## GeSi3 [P-4m2], iron-for-germanium substitution (Fe_Ge), an ordered alloy
DD-RSH-CAM results
distance from the Fe atom to its nearest neighbour, Si (charge 0): 2.43 Å
displacement of the Fe atom from the lattice site (charge 0): 0.01 Å
distance from the Fe atom to its nearest neighbour, Si (charge -1): 2.43 Å
displacement of the Fe atom from the lattice site (charge -1): 0.02 Å